DFT results

Within vdW-DF2, neutral antisite Nb on the Ti sublattice (Nb_Ti) in Ti2TaNbSi8 (space group Cm, #8) (24-atom supercell, referenced to the pure elements) (remark: doubtful: it includes the strain energy of another functional's geometry) is found to have an energy of formation of 0.86 eV. Within rev-vdW-DF2, a neutral missing S atom (v_S) in 2H-molybdenum(IV) sulfide (space group P63/mmc, #194) (supercell size: 24 atoms, chemical potential limit: S-rich) is found to have an energy of formation of 3.25 eV. Neutral antisite S on the Os sublattice (S_Os) in pyrite-type osmium(IV) sulfide (supercell size: 24 atoms, chemical potential limit: S-rich) was studied in MACE-MPA-0 (machine-learned potential), where its energy of formation equals 2.85 eV. Within PET-OMat-S (machine-learned potential), a neutral missing Nb atom (v_Nb) in Nb2CAs MAX phase (32-atom supercell, referenced to the pure elements) is found to have an energy of formation of 3.15 eV. Within PET-OMAD-S (machine-learned potential), a neutral missing Ta atom (v_Ta) in TaWSSe3 (space group P3m1, #156) (24-atom supercell, referenced to the pure elements) (remark: doubtful: it includes the strain energy of another functional's geometry) is found to have an energy of formation of 4.72 eV. Neutral antisite Ga on the Li sublattice (Ga_Li) in LiGaSe2 (lithium selenogallate) (space group R3m, #160) (28-atom supercell, referenced to the pure elements) was studied in PET-OMat-S (machine-learned potential), where its energy of formation equals 1.50 eV. A neutral Si interstitial in fluorite-type CoSi2 (space group Fm-3m) (24-atom cell, Co-rich) was studied in LDA (remark: doubtful: it includes the strain energy of another functional's geometry), where its energy of formation equals 2.56 eV. A neutral missing N atom (v_N) (site 2 of 2) in beta-trisilicon tetranitride (supercell size: 28 atoms, chemical potential limit: Si-rich) was studied in PET-OMat-S (machine-learned potential), where its energy of formation equals 2.69 eV. A neutral missing Hf atom (v_Hf) (next to 6 N) in Hf3CN2 (space group P-3m1, #164) (24-atom supercell, referenced to the pure elements) was studied in PET-OMat-S (machine-learned potential), where its energy of formation equals 2.69 eV. Within PBEsol, neutral antisite Sc on the Ga sublattice (Sc_Ga) (site 1 of 2) in ScGa2Al3N6 (space group Cm, #8) (36-atom supercell, referenced to the pure elements) is found to have an energy of formation of -2.07 eV. A neutral missing O atom (v_O) (site 8 of 8) in Ba3Al2TiO8 (space group Cm, #8) (28-atom supercell, referenced to the pure elements) was studied in PBE (remark: doubtful: it includes the strain energy of another functional's geometry), where its energy of formation equals 5.70 eV. A neutral Ga interstitial (Ga_i) in TiCoGa5 (space group P4/mmm, #123) (28-atom supercell, referenced to the pure elements) was studied in PBE, where its energy of formation equals 2.42 eV. Neutral Cu at an interstitial site (Cu_i) in WO3 (tungstic oxide) (space group P4/nmm, #129) (supercell size: 32 atoms, chemical potential limit: O-rich) was studied in PBEsol, where its energy of formation equals 1.54 eV. Within PET-OMat-S (machine-learned potential), a neutral Al vacancy (site 4 of 5) in GaAl5N4As2 (space group P3m1) (36-atom cell, from the pure elements) is found to have an energy of formation of 2.72 eV. A neutral Ni-on-S antisite in NiCo2S4 (space group I41/amd) (28-atom cell, from the pure elements) was studied in PBEsol, where its energy of formation equals 3.34 eV. Neutral antisite Se on the Bi sublattice (Se_Bi) (next to 3 Bi and 3 Se) in laitakarite (Bi4Se3) (supercell size: 28 atoms, chemical potential limit: Se-rich) was studied in PET-OMat-S+D3(BJ) (machine-learned potential), where its energy of formation equals -0.90 eV. A neutral Al vacancy in Ga3AlSb4 (space group Pmm2) (32-atom cell, from the pure elements) was studied in PET-OMat-S+D3(BJ) (machine-learned potential), where its energy of formation equals 1.81 eV. Within SevenNet-0 (machine-learned potential), a neutral missing Ga atom (v_Ga) (site 3 of 4) in InGa4Sb5 (space group Cm, #8) (30-atom supercell, referenced to the pure elements) is found to have an energy of formation of 1.34 eV. A neutral missing O atom (v_O) (next to 1 Hf and 1 Zr) in Hf3ZrO8 (space group I-42m, #121) (24-atom supercell, referenced to the pure elements) was studied in PBE, where its energy of formation equals 5.94 eV. Within PBE+D3, a neutral Ga vacancy (next to 1 Ga and 3 S) in InGaSSe (space group P3m1) (32-atom cell, from the pure elements) (remark: doubtful: it includes the strain energy of another functional's geometry) is found to have an energy of formation of 2.89 eV. Within MACE-MPA-0 (machine-learned potential), neutral antisite Sc on the Ge sublattice (Sc_Ge) (site 2 of 2) in ScGe2SbTe5 (space group P3m1, #156) (36-atom supercell, referenced to the pure elements) (remark: doubtful: it includes the strain energy of another functional's geometry) is found to have an energy of formation of -1.96 eV. Within SevenNet-l3i5 (machine-learned potential), a neutral F vacancy (site 6 of 8) in Ba3CdF8 (space group Pm) (24-atom cell, from the pure elements) is found to have an energy of formation of 4.88 eV. Within PET-OMat-S (machine-learned potential), neutral antisite Sn on the Ni sublattice (Sn_Ni) in Sc2Ni2Sn (space group P4/mbm, #127) (30-atom supercell, referenced to the pure elements) is found to have an energy of formation of 0.68 eV. A neutral Zn vacancy in ZnO (space group F-43m) (32-atom cell, Zn-rich) was studied in PBEsol, where its energy of formation equals 5.45 eV.